Calculated properties

Calculations on antipolar orthorhombic (Pbca) Hf0.5Zr0.5O2 doped with 3.12 cat.% Sr, charge-compensated by oxygen vacancies on 1.56% of the O sites (clamped to the polar phase's (001) plane at 0% biaxial strain, in its own lowest orientation, one quasi-random Zr16Hf15SrO63 cell) with r2SCAN (remark: not checked against measurements) yield a pseudocubic short-axis length of 5.057 Å, a pseudocubic lattice parameter bpc, with apc ≤ bpc ≤ cpc of 5.098 Å and a longest pseudocubic axis of 5.278 Å.

Calculations on a free-standing wire, 0.82 nm across and running along [0001], of Pd2Al3 (P-3m1) (17 atoms per repeat, as Al10Pd7) with RPBE on rescaled r2SCAN geometries (remark: this method missed its lab check on elements' work functions) yield a WF of 4.29 eV.

With r2SCAN+rVV10, we obtain for the reaction As-As + HCl → As-Cl + H-As of one molecule with one As-As bond in As2Se3 glass (at one 2.5 Å bond picked as typical, with the attacked As bonded to 2 Se and 1 As, and the leaving As to 2 Se and 1 As at angles of 89° and 101° to the bond) (remark: not checked against measurements; a learned potential made the glass) a pre-reactive complex energy relative to the separated reactants (free molecule and empty glass) of 0.20 eV.

Calculations on the reaction MoCp2Cl2* → MoCp2Cl* + Cl* on Mo(110) precovered with 5.7 CH3 per nm² (1.75 nm² cell) with harmonic transition-state theory on optB88-vdW//rev-vdW-DF2 (remark: the same calculation in rev-vdW-DF2 missed its lab check on clean surfaces' barriers; an adsorbed state may be short-lived; may be too fast, as any rise to the separated fragments isn't counted) yield a base-10 logarithm of the forward reaction rate constant in s⁻¹ at 200 °C of 7.4, a base-10 logarithm of the forward reaction rate constant in s⁻¹ at 300 °C of 8.3 and a base-10 logarithm of the forward reaction rate constant in s⁻¹ at 400 °C of 9.0.

Calculations on HBr-covered rutile SnO2(110) (4.7 HBr/nm², initially bare) (1.29 nm² cell) with r2SCAN+rVV10 (remark: sensitive to the slab's thickness) yield a Q_Bader (mean) of added H bound to 1 O of 0.61 e and a mean H-O bond length for added H bonded to 1 O of 0.986 Å.

Calculations on vacant O site near the boundary between non-crystalline La2O3 and non-crystalline SiO2 (6.1 Å into the amorphous La2O3 from interface 1) with HISS (remark: one site in one model; the glass itself may hold the carrier; includes a wider rearrangement of the stack; the same calculation in HSE06 missed its lab check) yield a (+1/0) charge transition level above the VBM of amorphous La2O3 of 4.43 eV, a (+1/-1) charge transition level above the VBM of amorphous La2O3 of 4.45 eV and a (0/-1) charge transition level above the VBM of amorphous La2O3 of 4.46 eV.

With PBEsol ΔSCF on r2SCAN+rVV10 geometries, we obtain for a C atom (in C2H5; bonded to 3 H and C; one of 2 alike) of the adsorbed product of the step ZnEt* → Zn* + Et* (earlier: ZnEt2 dissociates at its bond to Et) on bare (100) face of TiN (coverage 0.86 per nm²) (remark: not checked against measurements; the product may have lower forms) a ΔBE (C 1s, adsorbate-free surface WF added) vs. C bonded to 3 H and C in DEZn gas of -2.61 eV.

Calculations on a single Sb atom adsorbed on Hf(0001) with PBEsol (remark: not checked against measurements) yield an atomic adsorption energy with respect to the isolated atom (negative means binding) of -4.630 eV.

With binary-encounter-Bethe (BEB) theory on G0W0 levels//ωB97X-D3(BJ), we obtain for gaseous AlH(vinyl) (name: hydrido(vinyl)aluminium) (remark: not checked against measurements) a total ionization cross section at an incident electron energy of 8 eV of 0.0420 Å², a total ionization cross section at an incident electron energy of 10 eV of 0.436 Å², a total ionization cross section at an incident electron energy of 12 eV of 1.14 Å², a total ionization cross section at an incident electron energy of 15 eV of 2.52 Å², a total ionization cross section at an incident electron energy of 20 eV of 4.77 Å² and a total ionization cross section at an incident electron energy of 30 eV of 7.57 Å².

Calculations on a Ga atom (bonded to 4 O at 1.84 to 1.88 Å) (the lower in coupling of 2 such) in a-Ga-Zn-O (cation ratio Ga:Zn = 5:1) (defect-free, quenched sample 3) with HSE06 on r2SCAN geometries (remark: such values missed their lab check; a learned potential made the glass) yield a ⁷¹Ga QCC (C_Q) of -8.7 MHz.

With optB88-vdW//rev-vdW-DF2, we obtain for CCHCHO(a) → CCHCO(a) + H(a) on the Pt(111) facet (remark: not checked against measurements) a ΔrE for separately adsorbed species of -0.26 eV.

With r2SCAN, we obtain for the tellurium–vacancy complex (Te(As)–V(In)) in CuAu-I ordered In0.5Ga0.5As (an ordered alloy, in its lowest form at each charge) (remark: one charge would lose its carrier to a band; not checked against measurements) a (-/2-) CTL above the VBM of 0.32 eV, a pressure coefficient of the (-1/-2) charge transition level with respect to the valence band edge of 2 meV/GPa and a pressure coefficient of EC − ε(-1/-2) of 94 meV/GPa.